Task: estimate the r²SCAN+rVV10 result for a rhombohedral PdCoO$_2$(01$\bar{1}$2)/tetragonal BaTiO$_3$(110) stack (remark: this method failed a lab check: work of separation).
Answer: work of separation (WoS) 0.923 J/m2